Q: What does HSE06-D3(BJ)//r2SCAN+rVV10 with a CCSD(T) cluster correction give for the etch step (*Si)(*SiH)SiCl2 + HCl(g) → (*Si)SiCl3 + *SiH2 (HCl breaking the Si-Si chain bond; once the site has reacted with 1 HCl) on Si(110) surface with each topmost Si atom bonded to one H atom (cell area 1.25 nm²) (remark: not checked against measurements)?
A: The energy change on adsorption of the intact reactant (negative if bound) is -0.17 eV and the product energy minus the sum of the isolated reactant energies is 0.50 eV.